Calculated properties

At the MACE-MPA-0+D3(BJ) (machine-learned potential) level, ordered InAl0.5Ga0.5O3 (R3) shows an isotropic shear modulus μ (Hill approximation) of 82.07 GPa, a VRH-averaged elastic modulus E of 214.9 GPa, a frequency of the highest optical mode at Γ in the computed cell of 646.0 1/cm, a ΔH_mix relative to InGaO3 (R32) and InAlO3 (R32) of -1.772 meV atom⁻¹, a ν_H of 0.309 and a polycrystalline longitudinal elastic wave velocity v_l of 6.820 km s⁻¹.
At the PET-OMat-S+D3(BJ) (machine-learned potential) level, the (0 1 0) facet of Lu3Pt2NiBi3 (Imm2) (13.7 Å slab) shows a surface energy of 1.39 J/m².
According to DFT (PBE), the (0 1 0) facet of IrPtSi2 (P21/m) (7.2 Å slab) has a theoretical E_gap of 0.00 eV.
At the DFT (PBEsol) level, ZrSe2 (Pca21) shows a theoretical E_gap of 0.47 eV. Measurements on ZrSe2 (P-3m1) find an optical gap of 1.2 eV (nominal composition, actually Se-deficient, optical measurements).
At the r2SCAN meta-GGA level, Lu4SeS3 (Pm-3m) shows a theoretical E_gap of 0.00 eV.
According to DFT (PBE), Fe2CoNi (I4/mmm) (remark: without LO-TO splitting) has a highest phonon wavenumber at q = 0 (without LO–TO splitting) of 288 1/cm.
At the PBE+D3 level, neutral V_P in ordered GaAs0.75P0.25 (P-43m) (32-atom simulation cell) (remark: doubtful) shows a net spin magnetic moment per cell of 0.000 μB and a max. atomic spin moment m_s of 0.000 μB.
According to PET-OMAD-S (machine-learned potential), GeHfSiN4 (Pm) has an atomic volume of 12.9 A^3/atom.
At the HSE06 hybrid DFT level, a neutral V vacancy in a sheet of ZrV2O6H2 (33-atom cell) (remark: doubtful) shows a conduction band minimum below the vacuum level of 4.67 eV.
According to rVV10, a sheet of HfTiS2Se2 (P2/m) (2 layers) has an ionization potential of 5.70 eV.
At the rev-vdW-DF2 level, neutral V_S (site 2 of 4) in ordered W0.75Mo0.25S2 (P-6m2) (relative to the pure elements, supercell of 48 atoms) (remark: doubtful: it includes the strain energy of another functional's geometry) shows an energy of formation of 3.41 eV.
At the PBE+D3(BJ) level, Sb_Sn (site 1 of 2) in SnSi2 (P3m1) (doped with 25% antimony) shows a theoretical occupied-unoccupied gap of 0.000 eV.
According to DFT-LDA, the (001) surface of GeSb (Fm-3m) (11.4 Å film) has a work function Φ of 4.84 eV.
At the r2SCAN meta-GGA level, Y3SbAs2 (Immm) (remark: doubtful: it includes the strain energy of another functional's geometry) shows a formation energy of -1.67 eV/atom.
At the r2SCAN meta-GGA level, Nb substituting for Ti (site 3 of 3) in ZrTi3O8 (Pm) (1 in 6) (remark: doubtful: the moment doesn't fit the electron count, so bands are partly filled on this k-mesh) shows a net spin magnetic moment per cell of 0.778 μB and a max. atomic spin moment m_s of 0.162 μB.
At the DFT (PBE) level, Li2TaNbO6 (R3) shows an isotropic shear modulus μ (Hill approximation) of 67.51 GPa, a VRH-averaged elastic modulus E of 168.5 GPa, an elastic stiffness coefficient c11 of 198.7 GPa, an elastic stiffness coefficient c12 of 55.41 GPa, an elastic stiffness coefficient c13 of 65.92 GPa and an elastic stiffness coefficient c33 of 233.8 GPa.
At the BLYP level, Ti3Nb2Ru5 (P2/m) shows an average DOS within approximately ±0.4 eV of the Fermi level of 0.739 states/eV per atom.
At the PET-OMat-S (machine-learned potential) level, Zr3WRu2Si3 (Amm2) shows a bulk modulus B_0 of 183 GPa.
At the r2SCAN+rVV10 level, MoSSe (P-3m1) (remark: doubtful: it includes the strain energy of another functional's geometry) shows a formation energy of -0.89 eV/atom.
At the DFT (PBEsol) level, neutral V_Ag in Ag2O3 (Fdd2) (30-atom simulation cell) shows a net spin magnetic moment per cell of 3.001 μB.
At the r2SCAN meta-GGA level, neutral O_i in NbV3O8 (Cmmm) (24-atom simulation cell) shows a largest atomic shift in the host crystal of 0.453 Å.
According to r2SCAN+rVV10, a sheet of SnGeBi4Te8 (C2/m) (2 layers) has a theoretical minimum direct energy gap of 0.869 eV.
At the DFT (PBE) level, Si_W in HfWO4 (Cmmm) (1/4 substitution) shows an average DOS within approximately ±0.4 eV of the Fermi level of 0.484 states/eV per atom.
At the vdW-DF-C09 level, TaNbTiVSe8 (P-1) (remark: doubtful: it includes the strain energy of another functional's geometry) shows a formation energy of -0.75 eV/atom.
According to PBE+D3(BJ), a 2D form of ordered Hf0.5Zr0.5S2 (C2/m) (2 ML) has a cleaving energy of 0.42 J/m².
According to r2SCAN meta-GGA, the (0001) facet of LiAg2 (P-3m1) (6.9 Å slab) has an average DOS within approximately ±0.2 eV of the Fermi level of 0.301 states/eV per atom.
According to PBEsol+D3(BJ), the (11-20) facet of HgInAlO4 (R3m) (6.7 Å slab) (remark: doubtful: it includes the strain energy of another functional's geometry) has a surface energy of 1.36 J/m².
According to r2SCAN meta-GGA, the (1 1 0) facet of B2 HfCo (Pm-3m) (13.2 Å slab) (remark: not the ground state; doubtful) has a magnetic moment per atom of 0.32 Bohr magnetons per atom.
At the PBE+D3(BJ) level, a 2D form of tetragonal BiOI (P4/nmm) (1L) shows an avg. NN distance r_NN of 2.694 Å, a z_max − z_min of the atomic positions of 6.199 Å and a lattice constant a of 3.993 Å.
At the MACE-MPA-0 (machine-learned potential) level, body-centered cubic Ta shows an isotropic shear modulus μ (Hill approximation) of 34.27 GPa, a VRH-averaged elastic modulus E of 97.33 GPa, an elastic stiffness coefficient c11 of 240.6 GPa, an elastic stiffness coefficient c12 of 183.9 GPa, an elastic stiffness coefficient c44 of 38.94 GPa and a ν_H of 0.420. Measurements on Ta (Im-3m) find a shear modulus of 68.9 GPa (293 K, isotropic aggregate), a Young's modulus of 190 GPa (bcc, 293 K), a C11 of 266.8 GPa (bcc, single crystal, 300 K), a C12 of 154.46 GPa (cubic, single crystal, 298 K), a C44 of 81.8 GPa (single crystal, 298 K, adiabatic) and a Poisson's ratio of 0.342 (bcc).
At the PBE+D3(BJ) level, a sheet of NbWS4 (Cm) (2 layers) shows an avg. NN distance r_NN of 2.419 Å, a z_max − z_min of the atomic positions of 9.080 Å and an average spacing between adjacent layers of 5.914 Å.
According to B3LYP, neutral Co_Mg in MgCoO2 (Pmn21) (32-atom simulation cell) (remark: not the ground state) has a theoretical maximum gap around the Fermi energy of 3.070 eV, a theoretical occupied-unoccupied gap of 3.070 eV, a net spin magnetic moment per cell of 27 μB and a max. atomic spin moment m_s of 2.489 μB.